formula; space group; theory; r2SCAN Eg w/ SOC [eV]
triclinic C10H8N2O4Zn; P-1, triclinic; r2SCAN + SOC; 3.06
monoclinic Th2Te3O11; P21/c, monoclinic; r2SCAN + SOC; 3.32
orthorhombic CsN2H5S2O6; P212121, orthorhombic; r2SCAN + SOC; 5.97
monoclinic C19H13BrO2; P21, monoclinic; r2SCAN + SOC; 2.89
orthorhombic Sr2PO4Cl; Pbcm, orthorhombic; r2SCAN + SOC; 5.76
CsUTaO6; Imma; r2SCAN + SOC; 1.71
trigonal VKTeO6; P-31c, trigonal; r2SCAN + SOC; 1.89
monoclinic Cl5F; Cm, monoclinic; r2SCAN + SOC; 2.67
orthorhombic VAg5O4F2; Amm2, orthorhombic; r2SCAN + SOC; 1.00
monoclinic Zn3OF4; Cc, monoclinic; r2SCAN + SOC; 2.55
monoclinic Bi2KCs3O5; Cm, monoclinic; r2SCAN + SOC; 2.95
RbBaAsSe4; P21/m; r2SCAN + SOC; 1.19
orthorhombic MgNaKH4; Cmcm, orthorhombic; r2SCAN + SOC; 4.01
trigonal Rb2CsSb2Br9; P-3m1, trigonal; r2SCAN + SOC; 1.85
YBeF5; C2/c; r2SCAN + SOC; 8.45
monoclinic PaYSr2P4; P2/m, monoclinic; r2SCAN + SOC; 0.56
monoclinic C12H6O2Br4; C2, monoclinic; r2SCAN + SOC; 3.27
triclinic C18H18ClNOS; P-1, triclinic; r2SCAN + SOC; 2.40
tetragonal CaSr2SbN; P4/mmm, tetragonal; r2SCAN + SOC; 0.40
Cs2GaF5; P4/mmm; r2SCAN + SOC; 6.50
orthorhombic PtNaCsAs2; Cmcm, orthorhombic; r2SCAN + SOC; 0.48
monoclinic Ac2YRb3S6; C2/m, monoclinic; r2SCAN + SOC; 2.98
monoclinic Ge2BrF4; C2, monoclinic; r2SCAN + SOC; 3.76
hexagonal SnCsSb; P63mc, hexagonal; r2SCAN + SOC; 0.36